First-principles data

When the (010) surface of Sr2AlGeAs (space group P21/m, No. 11) (12.8-Å-thick slab) is calculated with r2SCAN, the electron affinity is 2.82 eV.

When a neutral Mo-on-W antisite defect in intermetallic NbW2Mo5 (space group I4/mmm, No. 139) (32-atom simulation cell) is calculated with PBEsol, the density of electronic states g(E) within roughly 0.4 eV on either side of the Fermi level is 0.511 states/eV per atom.

When a neutral vacancy on the Pt sublattice (site 2 of 2) in tin platinum selenide SnPt3Se8 (space group P-3m1, No. 164) (36-atom supercell, referenced to the pure elements) is calculated with LDA (remark: doubtful: it includes the strain energy of another functional's geometry), the formation energy is 2.93 eV.

When the (100) surface of B5N4P (space group I-4, No. 82) (9.0-Å-thick slab) is calculated with PBEsol, the γ_surf is 3.13 J m⁻².

When the (100) surface of intermetallic CaMgBi (space group I4/mmm, No. 139) (6.8-Å-thick slab) is calculated with r2SCAN (remark: doubtful), the density of electronic states g(E) within roughly 0.2 eV on either side of the Fermi level is 0.402 states/eV per atom.

We ran LDA on the (100) surface of intermetallic Hf2Co2Au (space group P4/mbm, No. 127) (6.9-Å-thick slab) and found that its work function is 3.60 eV.

When a neutral vacancy on the Te sublattice (site 3 of 5) in a sheet of hafnium pentatelluride (HfTe5) (30-atom simulation cell) is calculated with TASK, the calculated largest eigenvalue gap in the neighborhood of the Fermi level is 0.959 eV and the calculated occupied-unoccupied gap is 0.959 eV.

When the (100) surface of BaAuIn3 (space group I4mm) (7.1 Å film) is calculated with r2SCAN (remark: doubtful), the density of electronic states g(E) within roughly 0.2 eV on either side of the Fermi level is 0.511 states/eV per atom.